{"compound": "reaction Rh(cod)(Cp)* → Rh(cod)* + (Cp)* on Rh(211) precovered with 1.1 (Cp) per nm²", "system": "1.78 nm² cell, cod: 1,5-cyclooctadiene", "method": "optB88-vdW//rev-vdW-DF2", "remark": "the same calculation in rev-vdW-DF2 missed its lab check on clean surfaces' barriers; an adsorbate's ring lies on the surface, and has nearly left its metal", "activation barrier from the adsorbed reactant [eV]": 0.23}
{"compound": "the reaction N2O* → NO* + N* on Ru(0001) precovered with 5.9 CH3 per nm²", "system": "1.02 nm² cell", "method": "r2SCAN+rVV10//rev-vdW-DF2", "remark": "the same calculation in rev-vdW-DF2 missed its lab check on clean surfaces' barriers", "activation barrier from the adsorbed reactant [eV]": 0.21, "reverse activation barrier from the separately adsorbed products [eV]": 2.38, "energy of the transition state relative to the gas-phase reactant [eV]": -0.98, "energy of the transition state less that on the clean surface, both relative to the gas [eV]": 0.39}
{"compound": "reaction Ni(CH3C(O)CHC(CH2)O)(acac)* → Ni(acac)* + CH3C(O)CHC(CH2)O* on Al-terminated NiAl(100)", "system": "acac: acetylacetonate", "method": "r2SCAN+rVV10//rev-vdW-DF2", "remark": "the same calculation in rev-vdW-DF2 missed its lab check; the barrier may be far too high, as the path may not begin at the reactant's lowest pose", "activation barrier from the adsorbed reactant [eV]": 0.85}
{"compound": "reaction Ir(EtCp)(chd)* → Ir(chd)* + (EtCp)* on Ir(111) precovered with 5.6 NH per nm²", "system": "1.61 nm² cell, chd: 1,3-cyclohexadiene", "method": "rev-vdW-DF2", "remark": "this method missed its lab check on clean surfaces' barriers; the layer rearranges into a lower form than its reference; counts from the reactant's rearranged layer; the top may be too high, as its layer is in a higher form than the reactant's; the search may have missed a lower arrangement of the layer; the path may rise further; only an estimate, as no saddle converged", "activation barrier from the adsorbed reactant [eV]": 1.51}
{"compound": "surface reaction MoO2I2_ads → MoOI2_ads + O_ads on Mo(110) with 14.3 × 10¹⁴ cm⁻² of preadsorbed Zn", "system": "lateral cell area: 1.12 nm²", "method": "r2SCAN+rVV10//rev-vdW-DF2", "remark": "the same calculation in rev-vdW-DF2 missed its lab check on clean surfaces' barriers; an adsorbed state may be short-lived; it may split as it lands; DFT didn't follow the whole path", "activation barrier from the adsorbed reactant [eV]": 1.20}
{"compound": "adsorbed CH2C(C)CH splitting into adsorbed CH2CC and CH on the η2-CuAl(001) slab (Al/Cu-terminated, axes b < c < a)", "method": "optB88-vdW//rev-vdW-DF2", "remark": "the same calculation in rev-vdW-DF2 missed its lab check", "activation barrier from the adsorbed reactant [eV]": 1.44}
{"compound": "surface reaction SiCl2CH2CHCH2_ads → SiClCH2CHCH2_ads + Cl_ads on NiSi(010) terminated by both Ni and Si atoms (axis convention b < a < c)", "method": "r2SCAN+rVV10//rev-vdW-DF2", "remark": "the same calculation in rev-vdW-DF2 missed its lab check", "activation barrier from the adsorbed reactant [eV]": 0.37}
{"compound": "reaction H2* → 2 H* on Si-terminated tetragonal WSi2(112) precovered with 7.2 F per nm²", "system": "lateral cell area: 1.24 nm²", "method": "r2SCAN+rVV10//rev-vdW-DF2", "remark": "the same calculation in rev-vdW-DF2 missed its lab check on clean surfaces' barriers; the surface itself rearranges; may include a further rebuilding of the surface", "activation barrier from the adsorbed reactant [eV]": 0.93, "reverse activation barrier from the separately adsorbed products [eV]": 1.61, "energy of the transition state relative to the gas-phase reactant [eV]": 0.84, "energy of the transition state less that on the clean surface, both relative to the gas [eV]": 0.29}
{"compound": "the reaction Co(tmeda)Cl2* → Co(tmeda)Cl* + Cl* on Co/Si-terminated CoSi(100) precovered with 14.1 Si per nm²", "system": "1.56 nm² cell, tmeda: tetramethylethylenediamine", "method": "r2SCAN+rVV10//rev-vdW-DF2", "remark": "the same calculation in rev-vdW-DF2 missed its lab check on clean surfaces' barriers; the surface itself rearranges; an adsorbed state may be short-lived; the energy of spin polarization is rev-vdW-DF2's; the slab's lower magnetic state isn't used", "activation barrier from the adsorbed reactant [eV]": 0.06}
{"compound": "reaction Hf(N(CH3)2)4(NH3)* → Hf(N(CH3)2)3(NH3)* + N(CH3)2* on Hf/N-terminated HfN(100)", "method": "r2SCAN+rVV10//rev-vdW-DF2", "remark": "the same calculation in rev-vdW-DF2 missed its lab check", "activation barrier from the adsorbed reactant [eV]": 0.74}
{"compound": "the reaction MoOCl4* → MoOCl3* + Cl* on Si-terminated tetragonal MoSi2(112) precovered with 5.6 I per nm²", "system": "1.24 nm² cell", "method": "RPBE//rev-vdW-DF2", "remark": "the surface itself rearranges; the layer rearranges into a higher form than its reference, and a lower one may exist; the search may have missed a lower arrangement of the layer; the reactant is unbound in this method, so this means little", "activation barrier from the adsorbed reactant [eV]": 0.09}